DFT results

transition-state theory on rev-vdW-DF2//r²SCAN+rVV10 predicts that the reaction O-H* + Hf(NMe2)4 → O-Hf(NMe2)3* + HNMe2 (Hf(NMe2)4 = tetrakis(dimethylamido)hafnium) at a full inhibitor layer of isopropanol (bound by iPrOH + OH* → C3H7O* + H2O; 5.0 per nm²), less one molecule per cell, on a-HfO₂ slab with 6.7 surface OH per nm² (1.19 nm² periodic slab, gas held at 10 Pa) (remark: not checked against measurements; one patch of a glass that a learned potential made; with estimated vibrations) has an activation energy for reaction out of the adsorbed state from the Arrhenius equation at 250 °C of 2.59 eV, a lg(k/s⁻¹) for the reaction starting from the adsorbed state, 250 °C of -15.0, a log10 of the backward rate constant (s⁻¹) at 250 °C of 9.6 and a log10 of the reactive sticking coefficient at 250 °C of -29.3.
optB88-vdW//r²SCAN+rVV10 predicts that the reaction N-[C6H12BO2]* + Hf(NMe2)4 → N-Hf(NMe2)3* + [C6H12BO2]NMe2 (Hf(NMe2)4 = tetrakis(dimethylamido)hafnium) at a full inhibitor layer of pinacolborane (bound by HBpin + H* → BC6H12O2* + H2; 1.7 per nm²) on amorphous Si3N4 with 4.3 NH2 and 4.3 NH per nm² (1.16 nm² cell) (remark: not checked against measurements; its edge-sharing tetrahedra may be unusually reactive; one patch of a glass that a learned potential made; the slab has a lower form) has an energy of the transition state with respect to the separated reactants of 0.89 eV, an activation energy Ea referenced to the adsorbed state of 2.07 eV, a final-state energy with products adsorbed, relative to reactants at infinite separation of 0.21 eV and an E(separated products) − E(separated reactants) of -0.34 eV.
optB88-vdW//r²SCAN+rVV10 predicts that the reaction TiBr4 → TiBr3* + Br* at a full inhibitor layer of aniline (bound by aniline → C6H6N* + ½ H2; 5.4 per nm²), less one molecule per cell, on bare Cu(111) surface (1.48 nm² of surface per supercell) (remark: not checked against measurements; includes a rearrangement of the surface; the inhibitors move aside, over an unknown barrier) has a final-state energy with products adsorbed, relative to reactants at infinite separation of -0.20 eV.
rev-vdW-DF2//r²SCAN+rVV10 gives the reaction [C6H6N]* + MoCl5 → Cl* + [C6H6N]MoCl4 at a full inhibitor layer of aniline (bound by aniline + OH* → C6H6N* + H2O; 4.9 per nm²), less one molecule per cell, on hydroxylated (0001) surface of wurtzite ZnO with 5.6 bridging OH groups per nm² (1.44 nm² of surface per supercell) (remark: not checked against measurements; from a constrained structure, not a true saddle; the adsorbed precursor is ionized, so this holds only at about one per cell; the polar slab has an unscreened field; the reference layer relaxed to a lower form) an activation energy Ea referenced to the adsorbed state of 1.77 eV.
transition-state theory on rev-vdW-DF2//r²SCAN+rVV10 gives the reaction Ru(dmpd)* + H2 → RuH* + Hdmpd on hydroxylated monoclinic ZrO2(-111), with 4.5 bridging OH per nm², carrying the product of O-H* + Ru(dmpd)2 → O-Ru(dmpd)* + Hdmpd (1.33 nm² periodic slab, gas held at 10 Pa) (remark: not checked against measurements; includes a rearrangement of the surface; the precursor's own reaction is doubtful; with estimated vibrations) a lg(k/s⁻¹) for the reaction starting from the adsorbed state, 250 °C of 6.9.
transition-state theory on rev-vdW-DF2//r²SCAN+rVV10 gives the reaction Ru(EtCp)2 → C14H17Ru* + H* (by C-H scission, on the surface's metal atoms; Ru(EtCp)2 = bis(ethylcyclopentadienyl)ruthenium) at a full inhibitor layer of aniline (bound by aniline → C6H6N* + ½ H2; 4.0 per nm²), less one molecule per cell, on Ru(0001), with a quarter layer of O in hcp hollows (2×2) (1.76 nm² cell, gas at 10 Pa) (remark: not checked against measurements; with estimated vibrations) an activation energy for reaction out of the adsorbed state from the Arrhenius equation at 250 °C of 0.97 eV, a lg(k/s⁻¹) for the reaction starting from the adsorbed state, 250 °C of 4.7, a log10 of the backward rate constant (s⁻¹) at 250 °C of 11.4 and a log10 of the reactive sticking coefficient at 250 °C of -8.4.
transition-state theory on optB88-vdW//r²SCAN+rVV10 predicts that the reaction Ru(tmm)(CO)3 → Ru(tmm)(CO)2* + CO (Ru(tmm)(CO)3 = tricarbonyl(trimethylenemethane)ruthenium) at a full inhibitor layer of (dimethylamino)trimethylsilane (bound by SiMe3(NMe2) → SiC3H9* + C2H6N*; 0.7 per nm²) on dried amorphous SiO2, with strained, exposed Si and 1.4 free OH per nm² (1.45 nm² cell, gas at 10 Pa) (remark: not checked against measurements; one patch of a glass that a learned potential made; the slab has a lower form; with estimated vibrations) has a lg(k/s⁻¹) for the reaction starting from the adsorbed state, 250 °C of -1.4.
transition-state theory on HSE06-D3(BJ)//r²SCAN+rVV10 gives the reaction O-H* + Ru(EtCp)2 → O-Ru(EtCp)* + EtCpH (Ru(EtCp)2 = bis(ethylcyclopentadienyl)ruthenium) at a full inhibitor layer of 3-hexyne (bound by hexyne + H* → C6H11*; 2.7 per nm²) on Mo native oxide, modeled as a-MoO₃ with 4.1 OH/nm² (1.46 nm² periodic slab, gas held at 10 Pa) (remark: not checked against measurements; a higher saddle may lie on the way; a lower path may exist; from a constrained structure, not a true saddle; one patch of a glass that a learned potential made; with estimated vibrations) a lg(k/s⁻¹) for the reaction starting from the adsorbed state, 250 °C of -15.4.
transition-state theory on r²SCAN+rVV10 predicts that bis(cyclopentadienyl)nickel adsorbed on a full inhibitor layer of aniline (bound by aniline → C6H6N* + ½ H2; 4.5 per nm²) on clean TiN (100) facet (1.78 nm² periodic slab, gas held at 10 Pa) (remark: not checked against measurements; its electronic state is in doubt; with estimated vibrations) has a common logarithm of the fraction of sites occupied by the intact molecule at equilibrium at 250 °C, disregarding reactions of -8.8.
rev-vdW-DF2//r²SCAN+rVV10 predicts that the reaction [C2H3O2]* + Hf(NMe2)4 → NMe2* + [C2H3O2]Hf(NMe2)3* (Hf(NMe2)4 = tetrakis(dimethylamido)hafnium) at a full inhibitor layer of acetic acid (bound by AcOH → C2H3O2* + ½ H2; 7.2 per nm²), less one molecule per cell, on bare Pt(111) surface (1.67 nm² of surface per supercell) (remark: not checked against measurements; from a constrained structure, not a true saddle) has an energy of the transition state with respect to the separated reactants of 2.62 eV and an activation energy Ea referenced to the adsorbed state of 3.74 eV.
r²SCAN+rVV10 gives MoCl5 adsorbed on a full inhibitor layer of (dimethylamino)trimethylsilane (bound by SiMe3(NMe2) + H* → SiC3H9* + C2H7N; 3.4 per nm²), less one molecule per cell, on Si(100)-(2×1), with one OH and one H on each dimer, and every OH on the same side of the row (1.18 nm² cell) (remark: not checked against measurements; an electron may have moved between the precursor and the surface) a molecular E_ads, negative for exothermic adsorption of -1.16 eV.
transition-state theory on optB88-vdW//r²SCAN+rVV10 predicts that MoCl5 adsorbed on a full inhibitor layer of butylphosphonic acid (bound by BuPO3H2 → PC4H10O3* + H*; 2.8 per nm²) on native oxide of Co metal (wurtzite CoO(0001) model, 5.7 bridging OH groups per nm²) (1.40 nm² of surface per supercell) (remark: not checked against measurements; this method nearly closes the oxide's gap; with estimated vibrations) has an Arrhenius desorption activation energy of the intact molecule at 400 °C of 1.96 eV, a log10 of the first-order rate constant for molecular desorption in s⁻¹ at 250 °C of -1.5, a log10 of the first-order rate constant for molecular desorption in s⁻¹ at 400 °C of 2.8 and a log10 of the first-order rate constant for molecular desorption in s⁻¹ at 550 °C of 5.4.
transition-state theory on rev-vdW-DF2//r²SCAN+rVV10 gives the reaction MoO2Cl2 → MoO2Cl* + Cl* at a full inhibitor layer of (dimethylamino)trimethylsilane (bound by SiMe3(NMe2) → SiC5H14N* + ½ H2; 2.0 per nm²), less one molecule per cell, on bare Rh(111) surface (0.99 nm² periodic slab, gas held at 10 Pa) (remark: not checked against measurements; an upper limit; its electronic state is in doubt; r2SCAN+rVV10's magnetism here may be an artefact; with estimated vibrations) a log10 of the net turnover frequency in s⁻¹ at 250 °C, neglecting competing reactions of 4.2, a log10 of the net turnover frequency in s⁻¹ at 400 °C, neglecting competing reactions of 4.1 and a log10 of the net turnover frequency in s⁻¹ at 550 °C, neglecting competing reactions of 2.1.
transition-state theory on rev-vdW-DF2//r²SCAN+rVV10 gives the reaction Ru(tmm)(CO)3 → C7H5O3Ru* + H* (by C-H scission; Ru(tmm)(CO)3 = tricarbonyl(trimethylenemethane)ruthenium) at a full inhibitor layer of butanal (bound by butanal → C4H7O* + ½ H2; 6.1 per nm²) on bare Co(0001) surface (1.47 nm² periodic slab, gas held at 10 Pa) (remark: not checked against measurements; a structure isn't fully relaxed; from a constrained structure, not a true saddle; the inhibitors move aside, over an unknown barrier; with estimated vibrations) an activation energy for reaction out of the adsorbed state from the Arrhenius equation at 250 °C of 4.59 eV, a lg(k/s⁻¹) for the reaction starting from the adsorbed state, 250 °C of -31.9 and a log10 of the reactive sticking coefficient at 250 °C of -47.5.
ωB97M-V//r²SCAN+rVV10 predicts that tetrakis(tert-butoxo)hafnium adsorbed on bare amorphous Al2O3 (1.11 nm² cell) (remark: not checked against measurements; crowded by its periodic images; one patch of a glass that a learned potential made) has a molecular E_ads, negative for exothermic adsorption of -4.12 eV.
optB88-vdW//r²SCAN+rVV10 predicts that the reaction C3H7O* + H2O → iPrOH + OH* at a full inhibitor layer of isopropanol (bound by iPrOH → C3H7O* + ½ H2; 4.0 per nm²) on bare W(110) surface (1.48 nm² of surface per supercell) (remark: r2SCAN+rVV10 missed its lab check on layers' densities and losses; the top comes before the co-reactant splits) has an energy of the transition state with respect to the separated reactants of -0.27 eV.
transition-state theory on optB88-vdW//r²SCAN+rVV10 gives the reaction C4H11OSi* → CH3* + C3H8OSi* at a full inhibitor layer of methoxytrimethylsilane (bound by SiMe3(OMe) → SiC4H11O* + ½ H2; 2.6 per nm²) on bare Mo(110) surface (1.54 nm² of surface per supercell) (remark: r2SCAN+rVV10 missed its lab check on layers' densities and losses; a higher saddle may lie on the way; other bonds change too; with estimated vibrations) an Arrhenius Ea of the forward reaction at 250 °C of 0.87 eV, a log10 of the forward rate constant in s⁻¹ at 250 °C of 4.5 and a base-10 logarithm of the per-site forward rate in s⁻¹ at 250 °C, assuming no reverse reaction of 4.5.
rev-vdW-DF2//r²SCAN+rVV10 gives MoOCl4 adsorbed on bare NiAl(110) (0.92 nm² cell) (remark: not checked against measurements) a molecular E_ads, negative for exothermic adsorption of -2.77 eV.
RPBE//r²SCAN+rVV10 predicts that the reaction Mo(CO)6 → Mo(CO)5* + CO* on bare NiSi(010), in the setting Pnma, whose b is the shortest axis (1.13 nm² cell) (remark: not checked against measurements; the slab has a lower form) has a final-state energy with products adsorbed, relative to reactants at infinite separation of -0.08 eV.
r²SCAN+rVV10 predicts that the reaction Ru(C5H5)(CO)2* + H2 → RuH(CO)2* + CpH on amorphous Ta₂O₅ (4.7 OH nm⁻²) after the ligand exchange O-H* + RuCpEt(CO)2 → O-Ru(C₅H₅)(CO)₂* + C₂H₆ (1.27 nm² of surface per supercell) (remark: one patch of a glass that a learned potential made; the slab has a lower form) has a Bader charge on the reacting Ru atom in the transition state of 0.79 e.
transition-state theory on r²SCAN+rVV10 gives MoCl5 adsorbed on a full inhibitor layer of (dimethylamino)trimethylsilane (bound by SiMe3(NMe2) → SiC5H14N* + ½ H2; 1.9 per nm²), less one molecule per cell, on bare c-TaN(100) (distorted) (1.54 nm² periodic slab, gas held at 10 Pa) (remark: not checked against measurements; its electronic state is in doubt; the ideal slab's distortion is peculiar to this cell; with estimated vibrations) a common logarithm of the fraction of sites occupied by the intact molecule at equilibrium at 400 °C, disregarding reactions of 0.0.